{"formula": "B11 TiAg", "xc": "PBEsol", "resistivity ρ at 300 K [uOhm cm]": 10.5}
{"formula": "NaVO₂(OH)₂", "sg": "#7", "xc": "r2SCAN", "calculated density [g/cm^3]": 2.88, "E_compound − E_competing phases [meV atom⁻¹]": 80, "cohesive energy [eV per atom]": 4.60}
{"formula": "CsGaSe₃", "sg": "#14", "xc": "r2SCAN+rVV10", "net magnetic moment μ [μ_B/atom]": 0.00}
{"formula": "YbSiF₆", "sg": "#148", "xc": "r2SCAN", "average volume per atom [A^3/atom]": 13.5}
{"formula": "TeO₂", "sg": "#4", "xc": "r2SCAN, of the electrons alone", "birefringence magnitude": 0.265, "n": 2.139, "measured": "TeO2 (P41212): refractive index 2.26 (at 633 nm); TeO2 (tellurite, Pbca): size of the birefringence 0.35 (single crystal, at 671 nm)"}
{"formula": "LiRh2Si", "sg": "Fm-3m", "xc": "r2SCAN", "spin polarization P of the electric current (P < 0 for minority spin) [%]": 0.0, "smallest unscreened plasma frequency for any polarisation direction [eV]": 6.74, "ωp (maximum over directions) [eV]": 6.74, "resistivity–mean free path product [10⁻¹⁶ Ω m²]": 10.4, "(ρλ)_min (best transport axis) [10⁻¹⁶ Ω m²]": 10.4, "resistivity times electron mean free path along the axis where the product is largest [10⁻¹⁶ Ω m²]": 10.4}
{"formula": "K₂SeS₂", "sg": "#36", "xc": "r2SCAN+rVV10", "static relative permittivity": 7.5}
{"formula": "CuGaBr₂Cl₂", "sg": "#5", "xc": "r2SCAN+D4", "calculated density [g/cm^3]": 3.81, "E_compound − E_competing phases [meV atom⁻¹]": 3}
{"formula": "Sn₂SeCl₂", "sg": "#164", "xc": "r2SCAN+rVV10, averaged at 300 K", "mean hole effective mass mh* [m₀]": 0.69}
{"formula": "YPd₂Be₂", "sg": "#123", "xc": "r2SCAN", "average volume per atom [A^3/atom]": 15.1}
{"formula": "Au2Ga2Te", "sg": "I4/mmm", "case": "wavelength: 633, thickness: 10", "xc": "PBEsol", "minimum plasma energy over polarizations [eV]": 4.38, "second-highest principal plasma energy divided by the highest": 1, "optical reflectance for 633 nm light [%]": 68, "negative of the ratio of the real to the imaginary part of the permittivity at 633 nm": 0.49, "CIE L*": 86, "CIE a*": -1}
{"formula": "Li₂SrCu₂N₂", "sg": "#141", "case": "temperature: 300, mass of: Cu, mass: 35.2", "xc": "Boltzmann equation in PET-MAD, on a structure that the potential relaxed and DFT didn't, with Cu's mass set to 35.2", "wave-like tunneling fraction of κL at 300 K from the Boltzmann transport equation with a machine learning potential and one element's atomic mass altered [%]": 9, "Γ_4ph/Γ_total of heat-carrying modes (300 K, MLIP-based BTE, modified mass for one element) [%]": 8, "κ-weighted median phonon MFP at 300 K with mass substitution on one element (Boltzmann transport, ML force field) [nm]": 17.7}
{"formula": "Th₂Re₂Si₂C", "sg": "#12", "xc": "r2SCAN, from the optical spectrum", "plasma frequency of the Drude term [eV]": 1.73}
{"formula": "SrWP₂", "sg": "#157", "xc": "r2SCAN+rVV10", "E_form [eV per atom]": -0.57}
{"formula": "NaCaBi", "sg": "#129", "xc": "HSE06", "average volume per atom [A^3/atom]": 36.6}
{"formula": "MgHg₂ZnS₄", "sg": "#17", "xc": "HSE06", "calculated minimum vertical gap between the valence and conduction bands [eV]": 1.60}
{"formula": "K₂HgSnSe₄", "sg": "#121", "xc": "r2SCAN+rVV10", "calculated density [g/cm^3]": 5.28, "E_compound − E_competing phases [meV atom⁻¹]": -26, "cohesive energy [eV per atom]": 2.99, "measured": "K2HgSnSe4 (tetragonal): density 5.237 g/cm³ (X-ray density)"}
{"formula": "Bi₂Sb", "sg": "#164", "xc": "r2SCAN, from the optical spectrum", "plasma frequency of the Drude term [eV]": 10.81}
{"formula": "LuAgS₂", "sg": "#109", "xc": "HSE06", "calculated minimum vertical gap between the valence and conduction bands [eV]": 3.30}
{"formula": "LiLuO₂", "sg": "#141", "xc": "HSE06", "calculated band-gap energy [eV]": 5.75}
{"formula": "Ge₂C", "sg": "#138", "xc": "BEEF-vdW", "net magnetic moment μ [μ_B/atom]": 0.00}
{"formula": "Ge₃Se₂Br₂", "sg": "#15", "xc": "HSE06", "calculated band-gap energy [eV]": 1.48}
{"formula": "KFe₂As₂", "sg": "#139", "xc": "r2SCAN+rVV10", "calculated density [g/cm^3]": 4.73, "E_compound − E_competing phases [meV atom⁻¹]": -40, "cohesive energy [eV per atom]": 3.73, "Fermi-level density of states [per eV per atom]": 0.39}
{"formula": "NaBi₂InO₆", "sg": "#146", "case": "temperature: 300", "xc": "Boltzmann equation in r2SCAN", "directionally averaged lattice contribution to the thermal conductivity at 300 K (DFT, r2SCAN) [W/m-K]": 1.66, "smallest principal value of the lattice thermal conductivity tensor at 300 K from the Boltzmann transport equation with r²SCAN [W/m-K]": 1.45, "ratio of largest to smallest principal lattice thermal conductivity at 300 K from the phonon Boltzmann equation at the r²SCAN level": 1.22, "r2SCAN average phonon linewidth-to-frequency ratio at 300 K [%]": 6.0, "relative coherence contribution to the lattice thermal conductivity at 300 K (BTE, r2SCAN) [%]": 31}